DFT results

| formula | space group | system | method | remark | result |
|---|---|---|---|---|---|
| NaIBr$_3$(100) slab | No. 2 | thickness t = 11.1 Å | N12-SX | - | calculated band gap 2.42 eV |
| MgRu$_2$Sn$_2$(100) slab | No. 127 | thickness t = 7.4 Å | r²SCAN | - | surface energy 1.86 J/m² |
| CrTe$_3$Se$_8$ | No. 164 | - | rev-vdW-DF2 | - | bulk modulus 35 GPa |
| Mg$_3$HfTi$_2$Pd$_6$ | No. 65 | - | MACE-MPA-0 (machine-learned potential) | - | volume 16.7 Å³ per atom |
| CrN | No. 87 | chromium-site iron, 1 in every 12 substituted | HSE12 | doubtful: the cell isn't fully relaxed | density of states within about 0.4 eV of the Fermi level 0.185 states/eV per atom |
| Sr$_3$In$_2$As$_4$ | No. 12 | - | MS1 | - | hole mass (harmonic mean over directions) 0.254 m_e |
| Fe$_2$IrAl$_3$(110) slab | No. 123 | thickness t = 6.2 Å | mBEEF | doubtful: it includes the strain energy of another functional's geometry | surface energy 2.11 J/m² |
| Sc$_2$Hf$_2$N$_3$ | No. 2 | neutral antisite scandium on the hafnium sublattice, 28-atom host supercell | r²SCAN | - | mean outward shift of the defect site's first shell of neighbours 0.011 Å; largest shift of a host atom 0.017 Å |
| Na2InGaSe4 | I-4 | - | BEEF-vdW | doubtful: it includes the strain energy of another functional's geometry | formation energy -0.85 eV per atom |
| pyrochlore Lu$_2$Sn$_2$O$_7$ | - | lutetium-site titanium, 1 in every 8 substituted | r²SCAN | - | lattice constant a 10.29 Å; mean distance from the doped site to its 8 nearest neighbours 2.420 Å; change in volume per atom -0.301 % |
| TiTa$_2$Si$_2$ | No. 127 | silicon-site antimony, 1 in every 12 substituted | HSE06 | - | substitution energy 2.76 eV |
| AgGa2Al5 | C2/m | neutral Ga vacancy, 32-atom cell, from the pure elements | r²SCAN | - | formation energy 0.47 eV |
| ScRuNiSi$_2$(100) slab | No. 119 | thickness t = 7.7 Å | PBEsol | - | density of states within about 0.2 eV of the Fermi level 0.586 states/eV per atom |
| RuAl$_2$ | No. 139 | aluminum-site mercury, 25% Hg doping | PBEsol+SOC | - | calculated gap between filled and empty levels 0.000 eV |
| Co$_2$AuSe$_4$ | No. 141 | neutral interstitial boron, 28-atom supercell, referenced to the pure elements | r2SCAN+rVV10 | - | formation energy 1.58 eV |
| MoNi$_7$ | No. 225 | molybdenum-site tantalum, 1 in every 4 substituted | rVV10 | - | density of states within about 0.4 eV of the Fermi level 1.402 states/eV per atom; spin polarisation near the Fermi level -19.59 %; net spin moment of the cell 5.986 μB; largest spin moment on one atom 0.702 μB |
| In3AsSSe2 | Pmn21 | - | PBEsol | - | formation energy -0.40 eV per atom |
| SrGeF$_6$(110) slab | No. 225 | thickness t = 8.9 Å | r²SCAN | - | ionization energy 8.13 eV |
| MgLaSn(100) slab | No. 139 | thickness t = 4.5 Å | r2SCAN+SOC | doubtful: it includes the strain energy of another functional's geometry | surface energy 1.00 J/m² |
| TiCoAgAl | P4mm | (110) surface, 4.0 Å film | SOGGA | doubtful | density of states within about 0.2 eV of the Fermi level 0.905 states/eV per atom |
| Co$_2$Ni | - | (001)-oriented film, slab thickness ca. 10 Å, Miller indices {100} in the underlying cubic lattice, Fe substitution at the outermost Co positions | HSE06 | - | density of states within about 0.2 eV of the Fermi level 0.317 states/eV per atom; largest spin moment on one atom 3.388 μB |
| CoNi$_2$ | No. 71 | neutral nickel vacancy, 27-atom host supercell | r²SCAN | - | density of states within about 0.4 eV of the Fermi level 0.908 states/eV per atom; spin polarisation near the Fermi level -69.61 %; net spin moment of the cell 29.46 μB; largest spin moment on one atom 2.101 μB |
| NiBi2F8 | C2/m | sheet, 1 layer | r2SCAN+rVV10 | not the ground state | ionization energy 7.76 eV |
| FeZn$_2$(001) slab | No. 141 | thickness t = 21.8 Å | HSEsol | - | density of states within about 0.2 eV of the Fermi level 0.210 states/eV per atom; spin polarisation near the Fermi level 1.86 %; largest spin moment on one atom 3.023 μB |
| AgIn4SbSe8 | R3m | - | N12 | - | density of states within about 0.4 eV of the Fermi level 0.170 states/eV per atom |
| MgHgBeS$_3$(11-20) slab | No. 156 | thickness t = 3.9 Å | WC | - | calculated band gap 2.61 eV |
| CdHgMg$_4$S$_4$Se$_2$ | No. 6 | - | LDA | doubtful: it includes the strain energy of another functional's geometry | formation energy -1.10 eV per atom |
| BaY$_3$Ru | No. 194 | - | PET-OMAD-S (machine-learned potential) | - | shear modulus (Hill average) 20.63 GPa; Young's modulus (Hill average) 51.80 GPa; elastic constant C11 70.89 GPa; elastic constant C12 28.53 GPa; elastic constant C13 11.94 GPa; elastic constant C33 72.17 GPa |
| NiC2O4 | P21/c | Co substituting for Ni, 1 in 4 | PBEsol+DMFT | not the ground state | largest lasting moment of a d shell in the paramagnet 2.877 μB; largest instantaneous moment of a d shell 2.900 μB |
| ScUCu$_4$Si$_4$ | No. 74 | - | PBEsol | - | volume 14.8 Å³ per atom |
| TiAuAl | No. 107 | aluminum-site lead, 1 in every 9 substituted | r²SCAN | - | lattice constant a 2.960 Å; lattice constant c 11.36 Å; mean distance from the doped site to its 12 nearest neighbours 2.922 Å; change in volume per atom 2.613 % |
| SrZn3 | R-3m | - | r2SCAN+SOC | - | volume 22.5 Å³ per atom |